ZrZn2K2S5 [C2/m, monoclinic] by the study of doping limits (r2SCAN, against HSE06's band edges) → depth of the n-type pinning level below the bottom of the conduction band -0.40 eV
Ag2PO3F [C2/c] by the study of doping limits (r2SCAN, against HSE06's band edges) → depth of the n-type pinning level below the bottom of the conduction band 0.74 eV, p-type pinning energy relative to the VBM 0.33 eV
copper(I) thiocyanate [P6_3mc, hexagonal] by the study of doping limits (r2SCAN, against HSE06's band edges) → depth of the n-type pinning level below the bottom of the conduction band 1.96 eV
Sn2Al2Ca2O9 [Pbcn, orthorhombic] by the study of doping limits (r2SCAN, against HSE06's band edges) → depth of the n-type pinning level below the bottom of the conduction band 0.14 eV, p-type pinning energy relative to the VBM 1.13 eV
cadmium tin phosphide chalcopyrite by the study of doping limits (r2SCAN+rVV10, against HSE06's band edges) → depth of the n-type pinning level below the bottom of the conduction band -0.28 eV, p-type pinning energy relative to the VBM 0.13 eV
K4SnS4 [P-43n] by the study of doping limits (r2SCAN+rVV10, against HSE06's band edges) → depth of the n-type pinning level below the bottom of the conduction band 0.18 eV
2H-SiC [P63mc] by the study of doping limits (r2SCAN, against HSE06's band edges) → depth of the n-type pinning level below the bottom of the conduction band -1.14 eV, p-type pinning energy relative to the VBM -0.79 eV
GaInN2 [Pna2_1, orthorhombic] by the study of doping limits (r2SCAN, against HSE06's band edges) → depth of the n-type pinning level below the bottom of the conduction band -1.89 eV, p-type pinning energy relative to the VBM 0.13 eV
TiLi3NaTeSe3 [P2_1, monoclinic] by the study of doping limits (r2SCAN+rVV10, against HSE06's band edges) → depth of the n-type pinning level below the bottom of the conduction band 0.97 eV, p-type pinning energy relative to the VBM 1.00 eV, doping limit (lesser of n-type and p-type) 0.97 eV
ZrSn2O6 [Pbcn] by the study of doping limits (r2SCAN, against HSE06's band edges) → depth of the n-type pinning level below the bottom of the conduction band -0.59 eV
In2Se3 [I41/amd] by the study of doping limits (r2SCAN+rVV10, against HSE06's band edges) → depth of the n-type pinning level below the bottom of the conduction band -0.65 eV, p-type pinning energy relative to the VBM 0.65 eV
Ga4InSb5 [I-4, tetragonal] by the study of doping limits (r2SCAN, against HSE06's band edges) → depth of the n-type pinning level below the bottom of the conduction band -0.44 eV, p-type pinning energy relative to the VBM -0.82 eV
stannite-type CdCu2GeTe4 by the study of doping limits (r2SCAN, against HSE06's band edges) → depth of the n-type pinning level below the bottom of the conduction band 0.19 eV, p-type pinning energy relative to the VBM -0.06 eV
lead hexathiohypodiphosphate [P2_1/c, monoclinic] by the study of doping limits (r2SCAN, against HSE06's band edges) → depth of the n-type pinning level below the bottom of the conduction band 0.79 eV
GeSi3HBr [P21/m] by the study of doping limits (r2SCAN+rVV10, against HSE06's band edges) → depth of the n-type pinning level below the bottom of the conduction band -0.23 eV
W13Ta3Rb3S32 [P-6, hexagonal] by the study of doping limits (r2SCAN+rVV10, against HSE06's band edges) → depth of the n-type pinning level below the bottom of the conduction band 0.99 eV
TaSbO5 [Cc, monoclinic] by the study of doping limits (r2SCAN, against HSE06's band edges) → depth of the n-type pinning level below the bottom of the conduction band 0.10 eV
Tl4SrTe3 [I4/mcm] by the study of doping limits (r2SCAN+rVV10, against HSE06's band edges) → depth of the n-type pinning level below the bottom of the conduction band 0.32 eV
PdZn3O4 [P4_2/mmc, tetragonal] by the study of doping limits (r2SCAN, against HSE06's band edges) → depth of the n-type pinning level below the bottom of the conduction band -0.23 eV
Cu2BaGeS4 [P3_121, trigonal] by the study of doping limits (r2SCAN, against HSE06's band edges) → depth of the n-type pinning level below the bottom of the conduction band 1.04 eV, p-type pinning energy relative to the VBM 0.17 eV
antimony pentoxide [C222_1, orthorhombic] by the study of doping limits (r2SCAN, against HSE06's band edges) → depth of the n-type pinning level below the bottom of the conduction band -1.39 eV
In7ScO12 [R3, rhombohedral] by the study of doping limits (r2SCAN, against HSE06's band edges) → depth of the n-type pinning level below the bottom of the conduction band -1.53 eV
Y7Li3Ge2S8 [P1, triclinic] by the study of doping limits (r2SCAN, against HSE06's band edges) → depth of the n-type pinning level below the bottom of the conduction band -0.73 eV
AlAc3Te6 [P2_12_12, orthorhombic] by the study of doping limits (r2SCAN, against HSE06's band edges) → depth of the n-type pinning level below the bottom of the conduction band -0.35 eV